According to DFT (LDA), a free-standing 2D crystal of FeSe (iron selenide) (uniaxial strain of +2% parallel to the shortest primitive vector, no Poisson relaxation) (remark: doubtful) has a DOS within ~0.2 eV of EF of 0.639 states/eV per atom, a strain energy per atom of 2.482 meV/atom and a 2D uniaxial stress σ (positive in tension) of 1.160 N/m.